[r2SCAN] sodium manganese vanadium sulfide (Na2MnV2S6) (space group C2/m, #12): resistivity times mean free path along worst axis = 612 ×10⁻¹⁶ Ω m², spin polarisation of current = 100 %
[r2SCAN] titanium tungsten carbide (Ti5WC5) (space group C2/m, #12): resistivity times mean free path along worst axis = 17.2 ×10⁻¹⁶ Ω m²
[r2SCAN] sodium palladium hydride (Na2PdH2) (space group I4/mmm, #139): resistivity times mean free path along worst axis = 637 ×10⁻¹⁶ Ω m²
[r2SCAN] vanadium palladium nitride (V3PdN) (space group Cmcm, #63): resistivity times mean free path along worst axis = 36.1 ×10⁻¹⁶ Ω m²
[r2SCAN] intermetallic LaCoZn (space group C2/m, #12): resistivity times mean free path along worst axis = 45.6 ×10⁻¹⁶ Ω m²
[r²SCAN+rVV10] Ag6BiBr12 (space group R-3): resistivity times mean free path along worst axis = 713 ×10⁻¹⁶ Ω m²
[r2SCAN] intermetallic ScMgZn11 (space group C2/m, #12): resistivity times mean free path along worst axis = 21.9 ×10⁻¹⁶ Ω m²
[r2SCAN] Sc2Mg3AgAu2 (space group P-4m2): resistivity times mean free path along worst axis = 16.6 ×10⁻¹⁶ Ω m²
[r2SCAN] intermetallic MgIr3Ga2 (space group P4/mmm, #123): resistivity times mean free path along worst axis = 20.6 ×10⁻¹⁶ Ω m²
[r2SCAN] intermetallic PdCu6Au (space group P4/mmm, #123): resistivity times mean free path along worst axis = 11.9 ×10⁻¹⁶ Ω m²
[r2SCAN] Ni10Sn5P3 (space group P-1): resistivity times mean free path along worst axis = 32.8 ×10⁻¹⁶ Ω m²
[r2SCAN] Ag2Ir3O8 (space group C2/m): resistivity times mean free path along worst axis = 140 ×10⁻¹⁶ Ω m²
[r2SCAN] VPdB (space group Cmcm): resistivity times mean free path along worst axis = 26.6 ×10⁻¹⁶ Ω m²
[r2SCAN] intermetallic Y4RuPd (space group C2/c, #15): resistivity times mean free path along worst axis = 34.4 ×10⁻¹⁶ Ω m², spin polarisation of current = -1 %
[r2SCAN] iridium platinum antimonide (IrPt3Sb8) (space group R-3, #148): resistivity times mean free path along worst axis = 29.9 ×10⁻¹⁶ Ω m²
[r2SCAN] intermetallic SrLa8Ir4 (space group C2/m, #12): resistivity times mean free path along worst axis = 48.8 ×10⁻¹⁶ Ω m²
[r2SCAN] intermetallic Ca3RhGa3 (space group C2/m, #12): resistivity times mean free path along worst axis = 46.2 ×10⁻¹⁶ Ω m²
[r2SCAN] calcium yttrium zinc silicide (Ca2YZn4Si4) (space group Immm, #71): resistivity times mean free path along worst axis = 51.7 ×10⁻¹⁶ Ω m²
[r2SCAN] calcium nickel cobalt nitride (Ca2NiCoN2) (space group P42/mnm, #136): resistivity times mean free path along worst axis = 601 ×10⁻¹⁶ Ω m², spin polarisation of current = 100 %
[r2SCAN] intermetallic La3RhCu (space group P21/c, #14): resistivity times mean free path along worst axis = 42.1 ×10⁻¹⁶ Ω m²
[r2SCAN] intermetallic La2Mg5 (space group Ibam, #72): resistivity times mean free path along worst axis = 50.1 ×10⁻¹⁶ Ω m²
[r2SCAN] Y7Ga3N2 (space group Cmmm): resistivity times mean free path along worst axis = 45.7 ×10⁻¹⁶ Ω m²
[r2SCAN] CaRhAl (space group Pnma): resistivity times mean free path along worst axis = 17.2 ×10⁻¹⁶ Ω m²
[r2SCAN] intermetallic Sc2PdGa (space group P4/mmm, #123): resistivity times mean free path along worst axis = 18.5 ×10⁻¹⁶ Ω m²
[r2SCAN] manganese cobalt zinc carbide (MnCo2ZnC) (space group P4/mmm, #123): resistivity times mean free path along worst axis = 21.9 ×10⁻¹⁶ Ω m², spin polarisation of current = 10 %
[r2SCAN] ordered Sr0.5Ca0.5Ag (space group P4/mmm, #123): resistivity times mean free path along worst axis = 11.5 ×10⁻¹⁶ Ω m²
[r2SCAN] Fe2Pt3Cu2 (space group Cmmm): resistivity times mean free path along worst axis = 17.8 ×10⁻¹⁶ Ω m², spin polarisation of current = 34 %
[r2SCAN] intermetallic Hf3NbZn8 (space group P3m1, #156): resistivity times mean free path along worst axis = 29.8 ×10⁻¹⁶ Ω m², spin polarisation of current = 0.0 %
[r2SCAN] intermetallic MnCu5Au4 (space group C2/m, #12): resistivity times mean free path along worst axis = 13.9 ×10⁻¹⁶ Ω m²
[r²SCAN+rVV10] barium silver zinc antimonide (BaAgZnSb2) (space group I-4m2, #119): resistivity times mean free path along worst axis = 30.6 ×10⁻¹⁶ Ω m²
[r2SCAN] Ni2Zn13 (space group P-1): resistivity times mean free path along worst axis = 14.4 ×10⁻¹⁶ Ω m²
[r2SCAN] nickel cobalt selenide (Ni2CoSe2) (space group Ibam, #72): resistivity times mean free path along worst axis = 105 ×10⁻¹⁶ Ω m²